First-principles data

We ran r2SCAN+rVV10 on Lu3Sb3TeO12 (P1) (remark: doubtful: it includes the strain energy of another functional's geometry) and found that its E_form is -2.41 eV/atom.

When Rb2NaRhCl6 (P-3m1) is calculated with MS2 (remark: doubtful: it includes the strain energy of another functional's geometry), the E_form is -1.58 eV/atom.

When Co3NiCu6 (C2) is calculated with DFT-HSE06 (remark: doubtful: it includes the strain energy of another functional's geometry), the E_form is 0.03 eV/atom.

We ran vdW-DF-cx on Sr2LuNbO6 (P2_1/c, No. 14) (remark: doubtful: it includes the strain energy of another functional's geometry) and found that its E_form is -3.42 eV/atom.

We ran DFT-HSE06 on YSc2ZrSb2 (I4mm) (remark: doubtful: it includes the strain energy of another functional's geometry) and found that its E_form is -0.87 eV/atom.

We ran DFT-PBEsol on Ba2Sr2PBr5 (Immm, No. 71) and found that its E_form is -2.06 eV/atom.

We ran DFT-HSE06 on RbKAu2S2 (Amm2, No. 38) and found that its E_form is -0.83 eV/atom.

When LaZnSi (P-6m2, No. 187) is calculated with AM05 (remark: doubtful: it includes the strain energy of another functional's geometry), the E_form is -0.59 eV/atom.